Computed values

transition-state theory on rev-vdW-DF2//r²SCAN+rVV10 run on hydroxylated m-HfO2(-111) (2.3 terminal OH/nm², 2.3 bridging OH/nm²), reaction O-H* + RuO4 → O-RuO3(OH)*, 1.31 nm² cell, gas at 10 Pa (remark: this method missed its lab check on sticking probabilities; a lower path may exist; other bonds change too; the reference surface relaxed to a lower form; the surface rearranged as it relaxed) finished: log kb (base 10, backward reaction, s⁻¹) at 250 °C = 7.3
transition-state theory on r²SCAN+rVV10 run on hydroxyl-covered hexagonal La2O3(0001) (OH coverage 10.0 nm⁻²), reaction Ru(tmm)(CO)3 → RuC7H6O3* (in which the surface's O-H bond parts; Ru(tmm)(CO)3 = tricarbonyl(trimethylenemethane)ruthenium) at a full inhibitor layer of aniline (bound by aniline + OH* → C6H6N* + H2O; 3.3 per nm²), less one molecule per cell,, 1.20 nm² cell, gas at 10 Pa (remark: not checked against measurements; other bonds change too; the slab has a lower form; the surface has many forms, and lower ones may exist; with estimated vibrations) finished: log kb (base 10, backward reaction, s⁻¹) at 250 °C = 5.3
transition-state theory on r²SCAN+rVV10 run on bare tungsten(110), reaction Mo(C6H6)2 → C12H11Mo* + H* (by C-H scission) at a full inhibitor layer of aniline (bound by aniline → C6H6N* + ½ H2; 2.7 per nm²), less one molecule per cell,, 1.48 nm² cell, gas at 10 Pa (remark: not checked against measurements; a spectator ligand has slipped on or left its metal; an unconfirmed saddle; other bonds change too; with estimated vibrations) finished: log kb (base 10, backward reaction, s⁻¹) at 250 °C = 3.6
transition-state theory on optB88-vdW//r²SCAN+rVV10 run on bare Co(0001), reaction CoCp2 → C10H9Co* + H* (by C-H scission; CoCp2 = bis(cyclopentadienyl)cobalt) at a full inhibitor layer of aniline (bound by aniline → C6H6N* + ½ H2; 2.0 per nm²), less one molecule per cell,, 1.47 nm² cell, gas at 10 Pa (remark: not checked against measurements; an unconfirmed saddle; its electronic state is in doubt; with estimated vibrations) finished: log kb (base 10, backward reaction, s⁻¹) at 250 °C = 4.5
transition-state theory on r²SCAN+rVV10 run on a-Al2O3 with an OH site density of 7.2 sites/nm², reaction [C6H5FN]* + MoCl5 → Cl* + [C6H5FN]MoCl4 at a full inhibitor layer of FC6H4NH2 (bound by FC6H4NH2 + OH* → C6H5NF* + H2O; 3.6 per nm²), 1.11 nm² cell, gas at 10 Pa (remark: not checked against measurements; from a constrained structure, not a true saddle; in the adsorbed product the ligand only bridges to the surface; one patch of a glass that a learned potential made; the constraint may raise the top; the slab has a lower form; with estimated vibrations) finished: log kb (base 10, backward reaction, s⁻¹) at 400 °C = 11.8
transition-state theory on rev-vdW-DF2//r²SCAN+rVV10 run on bare TiN(100) slab, reaction [C3H7O]* + MoO2Cl2 → Cl* + [C3H7O]MoO2Cl at a full inhibitor layer of isopropanol (bound by iPrOH → C3H7O* + ½ H2; 5.0 per nm²), less one molecule per cell,, 1.78 nm² cell, gas at 10 Pa (remark: not checked against measurements; in the adsorbed product the ligand only bridges to the surface; with estimated vibrations) finished: log kb (base 10, backward reaction, s⁻¹) at 400 °C = 12.7
transition-state theory on ωB97M-V//r²SCAN+rVV10 run on hydroxylated monoclinic ZrO2(-111), with 4.5 bridging OH per nm², reaction Ru(acac)2(CO)2 → Ru(acac)(CO)2* + acac* (Ru(acac)2(CO)2 = bis(acetylacetonato)dicarbonylruthenium), 1.33 nm² cell, gas at 10 Pa (remark: r2SCAN+rVV10 missed its lab check on sticking probabilities; a higher saddle may lie on the way) finished: log kb (base 10, backward reaction, s⁻¹) at 250 °C = -0.8
transition-state theory on r²SCAN+rVV10 run on bare ruthenium(0001), reaction Cu(hfac)2 → C10HCuF12O4* + H* (by C-H scission; Cu(hfac)2 = bis(hexafluoroacetylacetonato)copper) at a full inhibitor layer of (dimethylamino)trimethylsilane (bound by SiMe3(NMe2) → SiC5H14N* + ½ H2; 1.9 per nm²), 1.57 nm² cell, gas at 10 Pa (remark: not checked against measurements; an unconfirmed saddle; the inhibitors move aside, over an unknown barrier; with estimated vibrations) finished: log kb (base 10, backward reaction, s⁻¹) at 250 °C = 6.3, decadic logarithm of the reaction probability per incident molecule at 250 °C = -2.4